Computed values

| formula | system | method | remark | result |
|---|---|---|---|---|
| Si(111) covered by 1 ML H (one per top Si atom) | etch step (*Si)3SiH + HF(g) → (*Si)3SiF + H2(g) (HF replacing H), 1.15 nm² cell | transition-state theory on rev-vdW-DF2//r2SCAN+rVV10 | r2SCAN+rVV10 missed its lab check on barriers | log10 of the reaction rate per free site (s⁻¹) from the gas at 1 Torr and 25 °C -14.9; log10 of the reaction rate per free site (s⁻¹) from the gas at 1 Torr and 250 °C -7.0; log10 of the reaction rate per free site (s⁻¹) from the gas at 1 Torr and 600 °C -2.8; log10 of the rate coefficient in s⁻¹ for crossing the activation barrier from the adsorbed state, 25 °C -7.9 |
| hydroxylated (101) surface of α-cristobalite SiO₂, 4.9 OH nm⁻², all single silanols | reaction O-WF5* + GeH4 → O-WHF4* + GeH3F (ligand swap with a co-reactant; following O-H* + WF6 → O-WF5* + HF; the grafted W is bonded to one O of the surface), 1.63 nm² cell | transition-state theory on rev-vdW-DF2//r2SCAN+rVV10 | not checked against measurements; the products lie above the transition state | log10 of the reaction rate per free site in s⁻¹ from the gas at 1 Torr and 100 °C -14.5; log10 of the reaction rate per free site in s⁻¹ from the gas at 1 Torr and 200 °C -11.1; log10 of the reaction rate per free site in s⁻¹ from the gas at 1 Torr and 300 °C -8.9; log10 of the reaction rate per free site in s⁻¹ from the gas at 1 Torr and 400 °C -7.3; lg(k/s⁻¹), adsorbed state → TS, at 100 °C -7.5; lg(k/s⁻¹), adsorbed state → TS, at 200 °C -3.7 |
| Si0.5Ge0.5(100)-(2×1), with one H on each dimer atom | etch step (*Si)2(*SiH)GeH + H2O(g) → (*Si)(*SiH)GeH(OH) + *SiH (H2O breaking the Ge-Si back bond), at a site where one Ge atom starts bonded to H at 1.54, Si at 2.40, Si at 2.41, Si at 2.44 Å, 1.22 nm² cell | transition-state theory on HSE06-D3(BJ)//r2SCAN+rVV10 | r2SCAN+rVV10 missed its lab check on barriers; one random arrangement of the alloy | log10 of the reaction rate per free site (s⁻¹) from the gas at 1 Torr and 25 °C -24.9; log10 of the reaction rate per free site (s⁻¹) from the gas at 1 Torr and 250 °C -13.2; log10 of the reaction rate per free site (s⁻¹) from the gas at 1 Torr and 600 °C -6.9; log10 of the rate coefficient in s⁻¹ for crossing the activation barrier from the adsorbed state, 25 °C -18.6; log10 of the rate coefficient in s⁻¹ for crossing the activation barrier from the adsorbed state, 250 °C -5.8 |
| (0001) face of beta-Si₃N₄ carrying 6.0 NH₂ and 6.0 NH groups per square nanometer | etch step (*N)2(*NH)SiF + NH3(g) → (*N)2SiF(NH2)···*NH2 (NH3 adding across the Si-N back bond (to *NH)), 1.50 nm² cell | transition-state theory on HSE06-D3(BJ)//r2SCAN+rVV10 with a CCSD(T) cluster correction | r2SCAN+rVV10 missed its lab check on barriers; a higher saddle may lie on the way | log10 of the reaction rate per free site in s⁻¹ from the gas phase at 1 Torr and 25 °C -34.1; log10 of the reaction rate per free site in s⁻¹ from the gas phase at 1 Torr and 250 °C -18.6; log10 of the reaction rate per free site in s⁻¹ from the gas phase at 1 Torr and 600 °C -10.2; log₁₀[k(25 °C)/s⁻¹] for reaction from the adsorbed complex -29.7; log₁₀[k(250 °C)/s⁻¹] for reaction from the adsorbed complex -12.4; log₁₀[k(600 °C)/s⁻¹] for reaction from the adsorbed complex -3.2 |
| Ge(110) with a monolayer of H (one on each outermost Ge atom) | etch step (*Ge)(*GeH)2GeF + H2O(g) → (*Ge)(*GeH)GeF(OH) + *GeH2 (H2O breaking the Ge-Ge chain bond), 1.36 nm² cell | transition-state theory on HSE06-D3(BJ)//r2SCAN+rVV10 | r2SCAN+rVV10 missed its lab check on barriers | log10 of the reaction rate per free site in s⁻¹ from the gas phase at 1 Torr and 25 °C -26.5; log10 of the reaction rate per free site in s⁻¹ from the gas phase at 1 Torr and 250 °C -14.1; log10 of the reaction rate per free site in s⁻¹ from the gas phase at 1 Torr and 600 °C -7.3; log₁₀[k(25 °C)/s⁻¹] for reaction from the adsorbed complex -21.0; log₁₀[k(250 °C)/s⁻¹] for reaction from the adsorbed complex -7.1 |